Calculated properties

* SnGeSi₂O₈ (P2/m), +1% uniaxial strain along [010]: GGA-PBE frequency of the lowest Γ-point optical mode (negative values denote imaginary frequencies) 145.9 cm^-1, mean clamped-ion dielectric constant 4.101, zero-frequency electronic refractive index (directional average) 2.025
* lithium tantalum oxide Li₅TaO₅ (C2/m): SevenNet-l3i5 (machine-learned potential) frequency of the lowest Γ-point optical mode (negative values denote imaginary frequencies) 114.5 cm^-1
* hcp lithium: SevenNet-l3i5 (machine-learned potential) frequency of the lowest Γ-point optical mode (negative values denote imaginary frequencies) 92.16 cm^-1
* zirconium nitride chloride (ZrNCl), two-dimensional (2D) nanosheet, +1.2% biaxial strain in its plane: CHGNet 0.3.0 (machine-learned potential) frequency of the lowest Γ-point optical mode (negative values denote imaginary frequencies) 42.33 cm^-1
* PbGeSi₄N₈ (R3m): PET-OMAD-S (machine-learned potential) frequency of the lowest Γ-point optical mode (negative values denote imaginary frequencies) 133.7 cm^-1
* alpha-cristobalite-like carbon dioxide (P4₁2₁2), -3.6% biaxial strain in the (001) plane: GGA-PBEsol frequency of the lowest Γ-point optical mode (negative values denote imaginary frequencies) 187.0 cm^-1, mean clamped-ion dielectric constant 3.347, zero-frequency electronic refractive index (directional average) 1.829 [experimental value: unstrained CO2 (solid, Pa-3): refractive index = 1.41 (at 589 nm)]
* calcium palladium arsenide CaPd₂As₂ (I4/mmm), -1.5% biaxial strain in the (001) plane: PET-OMat-S (machine-learned potential) frequency of the lowest Γ-point optical mode (negative values denote imaginary frequencies) 37.33 cm^-1
* scandium niobium boride ScNbB₄ (P6/mmm): GGA-PBEsol frequency of the lowest Γ-point optical mode (negative values denote imaginary frequencies) 248.9 cm^-1
* Al₃AsSb₂ (Imm2): DFT-LDA frequency of the lowest Γ-point optical mode (negative values denote imaginary frequencies) 63.47 cm^-1
* calcium fluoride (CaF₂) (Fm3̄m): WC frequency of the lowest Γ-point optical mode (negative values denote imaginary frequencies) 249.6 cm^-1
* Ba3ZrNb2O9 (P4/mmm): MACE-MPA-0 (machine-learned potential) frequency of the lowest Γ-point optical mode (negative values denote imaginary frequencies) 60.11 cm^-1
* Co2Pt5NiSi8 (Cm): MACE-MPA-0 (machine-learned potential) frequency of the lowest Γ-point optical mode (negative values denote imaginary frequencies) 60.63 cm^-1
* Fe-Co-Ni compound FeCoNi₂ (R3m): MEAM (force field) frequency of the lowest Γ-point optical mode (negative values denote imaginary frequencies) 94.26 cm^-1
* indium monotelluride (InTe) (P6₃/mmc): DFT-LDA frequency of the lowest Γ-point optical mode (negative values denote imaginary frequencies) 18.17 cm^-1
* MoSeTe (R3m), +2.4% biaxial strain in the (0001) plane, other dimensions held: DFT-LDA frequency of the lowest Γ-point optical mode (negative values denote imaginary frequencies) 138.4 cm^-1
* iron nitride Fe₂N₃ (P3̄m1): PET-OMat-S (machine-learned potential) frequency of the lowest Γ-point optical mode (negative values denote imaginary frequencies) 162.9 cm^-1